When MnVS2 [R3m] is calculated with r²SCAN+rVV10, the enthalpy of formation is -1.12 eV/atom.
When rock-salt EuS [Fm-3m] is calculated with PBE, the enthalpy of formation is -2.19 eV/atom. Experiment gives EuS (Fm-3m) a formation enthalpy of -443.5 kJ/mol.
When LaOS [Cmce] is calculated with r²SCAN+rVV10, the enthalpy of formation is -2.94 eV/atom.
We ran r²SCAN+rVV10 on NaCo2InS4 [P-3m1] and found that its enthalpy of formation is -0.76 eV/atom.
We ran PBE on KInBi2 [Imm2] and found that its enthalpy of formation is -0.20 eV/atom.
We ran r2SCAN on Ag2HgGeTe4 [I-42m] and found that its enthalpy of formation is -0.12 eV/atom.
When AlCrTaO6 [P42nm] is calculated with r²SCAN+U, the enthalpy of formation is -2.84 eV/atom.
When Dy2RhAu [Fm-3m] is calculated with r2SCAN, the enthalpy of formation is -0.91 eV/atom.
We ran r2SCAN on EuRu2As2 [I4/mmm] and found that its enthalpy of formation is -0.79 eV/atom.
We ran r2SCAN on Li3Ni2In3O8 [F222] and found that its enthalpy of formation is -1.73 eV/atom.
When HfMn6GaGe5 [P6mm] is calculated with r2SCAN, the enthalpy of formation is -0.25 eV/atom.
We ran r²SCAN+rVV10 on Na2PdBr5 [P-1] and found that its enthalpy of formation is -1.05 eV/atom.